Simulation summary

Formula	Symmetry	Case	Functional	Ionization energy [eV]
(110)-oriented AgHg2BS4 surface	Pmn21	-	r²SCAN	5.97
Ca2CuAlO3S	P4/nmm	(102) surface	r²SCAN	3.17
Ba2AgSb	Fm-3m	(111) surface	r²SCAN+rVV10	2.81
r-BS	R-3m	(0001) surface	r²SCAN+rVV10	5.67
(0001)-oriented GeAs2Se4 surface	R-3m	-	r²SCAN+rVV10	5.37
MgCdHf2N4	P2/c	(121) surface	r²SCAN	4.35
(211)-oriented Na3Ba2Th3F18 surface	Im-3m	-	r²SCAN+rVV10	3.13
(01-12)-oriented Sr9Sn3O2 surface	P-3m1	-	r²SCAN	1.97
(100)-oriented pseudocubic Si3P4 surface	P-43m	-	r²SCAN	5.34
(001)-oriented K2W2O7 surface	Cmce	-	r²SCAN	6.92
(101)-oriented Sn(PO4)(OH)·H2O surface	P21/c	-	r²SCAN	6.73
Sc2In(AsO4)3	Imma	(010) surface	r²SCAN	8.07
(11-20)-oriented ordered Cd0.75Zn0.25Te surface	P3m1	-	r²SCAN+rVV10	5.58
Zn2SiSe4	I-4	(100) surface	r²SCAN+rVV10	5.58
(110)-oriented CuInGaO4 surface	P2/m	-	r²SCAN	5.43
(021)-oriented CaAl2O4 surface	Pmmn	-	r²SCAN	5.43